Simulation summary

DFT-PBEsol run on Hf4CN3 (Cmmm), V_C^×, 32-atom cell, from the pure elements finished: energy of formation = 2.1 eV
DFT-r2SCAN run on SrZn2Sb2 (P-3m1), V_Sr^×, 30-atom cell, from the pure elements (remark: doubtful: it includes the strain energy of another functional's geometry) finished: energy of formation = 3.6 eV